First-principles data

According to hybrid DFT (HSE06), Ga₂Te₃ (P2₁/c) has a calculated band gap energy E_g of the free-standing monolayer of 1.73 eV.
At the hybrid DFT (HSE06) level, GeSi₂H (P3̄m1) shows a calculated band gap energy E_g of the free-standing monolayer of 1.27 eV.
At the hybrid DFT (HSE06) level, MgGeO₃ (P2₁/m) shows a calculated band gap energy E_g of the free-standing monolayer of 5.76 eV.
At the r2SCAN+rVV10 level, SrSI (C2/m) shows a calculated band gap energy E_g of the free-standing monolayer of 2.98 eV and a calculated energy gap of an isolated layer including spin–orbit effects of 2.96 eV.
According to hybrid DFT (HSE06), AgAuBr₂Cl₂ (C2/c) has a calculated band gap energy E_g of the free-standing monolayer of 1.89 eV.
According to hybrid DFT (HSE06), CuAu₂F₈ (P1̄) has a calculated band gap energy E_g of the free-standing monolayer of 3.82 eV.
According to hybrid DFT (HSE06), Bi(NO₃)₃ (P2₁/c) has a calculated band gap energy E_g of the free-standing monolayer of 5.15 eV.
According to hybrid DFT (HSE06), SrSn₂P₂ (P3̄m1) has a calculated band gap energy E_g of the free-standing monolayer of 1.70 eV.
According to hybrid DFT (HSE06), MnI₂ (P3̄m1) has a calculated band gap energy E_g of the free-standing monolayer of 3.28 eV.
According to r2SCAN+rVV10, GeSb₃ (R3̄m) has a calculated band gap energy E_g of the free-standing monolayer of 0.00 eV.
At the hybrid DFT (HSE06) level, V3SCl7 (Cm) shows a calculated band gap energy E_g of the free-standing monolayer of 2.58 eV.
According to hybrid DFT (HSE06), ZnGeF₄ (P1̄) has a calculated band gap energy E_g of the free-standing monolayer of 6.32 eV.
At the hybrid DFT (HSE06) level, GeSb (P3̄m1) shows a calculated band gap energy E_g of the free-standing monolayer of 1.09 eV.
According to hybrid DFT (HSE06), Bi4Te3Se3 (Cm) has a calculated band gap energy E_g of the free-standing monolayer of 1.32 eV.
At the r2SCAN+rVV10 level, PbBi2Se2S2 (R-3m) shows a calculated band gap energy E_g of the free-standing monolayer of 1.20 eV, a calculated lowest single-layer direct bandgap of 1.33 eV and a calculated energy gap of an isolated layer including spin–orbit effects of 0.65 eV.
According to hybrid DFT (HSE06), PbPuBr₆ (C2/m) has a calculated band gap energy E_g of the free-standing monolayer of 1.38 eV.
At the hybrid DFT (HSE06) level, GaS (P6̄m2) shows a calculated band gap energy E_g of the free-standing monolayer of 3.27 eV.
At the r2SCAN+rVV10 level, Mn₃CrS₈ (R3̄m) shows a calculated band gap energy E_g of the free-standing monolayer of 0.00 eV.
At the r2SCAN+rVV10 level, MnTi₂Se₆ (C2/m) shows a calculated band gap energy E_g of the free-standing monolayer of 0.00 eV.
According to hybrid DFT (HSE06), MoS2 (P-6m2) has a calculated band gap energy E_g of the free-standing monolayer of 2.16 eV.
At the hybrid DFT (HSE06) level, NdBr₃ (Cmcm) (remark: 4f levels left out) shows a calculated band gap energy E_g of the free-standing monolayer of 4.06 eV.
According to hybrid DFT (HSE06), UTe₂I₂ (C2/m) has a calculated band gap energy E_g of the free-standing monolayer of 1.74 eV.
At the hybrid DFT (HSE06) level, MgIn₂Se₂S₂ (R3̄m) shows a calculated band gap energy E_g of the free-standing monolayer of 2.49 eV.
At the hybrid DFT (HSE06) level, Ce₂GeAt₂ (P3̄m1) shows a calculated band gap energy E_g of the free-standing monolayer of 0.75 eV.
According to hybrid DFT (HSE06), Al₂Te₅ (C2/m) has a calculated band gap energy E_g of the free-standing monolayer of 1.92 eV.
According to hybrid DFT (HSE06), MnP₂S₆ (C2) has a calculated band gap energy E_g of the free-standing monolayer of 1.13 eV.
At the r2SCAN+rVV10 level, Zr₃TiSe₈ (R3̄m) shows a calculated band gap energy E_g of the free-standing monolayer of 0.41 eV.
At the hybrid DFT (HSE06) level, RbK(NH₂)₂ (Pm) shows a calculated band gap energy E_g of the free-standing monolayer of 3.28 eV.
At the r2SCAN+rVV10 level, GaIrS₃ (P2₁/m) shows a calculated band gap energy E_g of the free-standing monolayer of 1.31 eV, a calculated lowest single-layer direct bandgap of 1.50 eV and a calculated energy gap of an isolated layer including spin–orbit effects of 1.30 eV.
According to hybrid DFT (HSE06), NpO₂(SeO₃) (P2₁/m) has a calculated band gap energy E_g of the free-standing monolayer of 3.54 eV.
According to hybrid DFT (HSE06), CaCe₂Br₆ (C2/m) has a calculated band gap energy E_g of the free-standing monolayer of 1.00 eV.
At the hybrid DFT (HSE06) level, AgSbBr₄ (C2/c) shows a calculated band gap energy E_g of the free-standing monolayer of 3.02 eV.